| Crystal | System | Functional | Remark | Result |
|---|---|---|---|---|
| an intermediate of the gas-phase ligand exchange TiHBr3 + BH3 → TiH2Br2 + BH2Br | singlet, with both the old and the new bonds | ωB97X-D3(BJ) | - | length of the Ti–Br bond that is cleaved in the reaction 2.54 Å; Ti–Br Mayer BO (bond cleaved in the reaction) 0.59; length of the B–H bond that is cleaved in the reaction 1.25 Å; B–H Mayer BO (bond cleaved in the reaction) 0.72; titanium–hydrogen distance for the bond that the reaction forms 1.98 Å; Mayer bond order of the Ti–H bond formed in the reaction 0.24 |
| zinc-blende gallium antimonide | Ir_{Ga} | DD-RSH-CAM | an unsure finite-size correction | zero-phonon line for hole capture in charge state -1 0.58 eV; reorganization energy for hole capture by the q = -1 defect 0.15 eV; mean phonon energy of the q → q + 1 hole-capture transition with q = -1 18 meV; lower-bound estimate of the Huang–Rhys parameter S for hole trapping in charge state -1 8.2; classical activation energy for non-radiative capture of a hole by the defect with charge -1 0.33 eV; PL peak position for radiative hole capture by the -1 charge state 0.44 eV |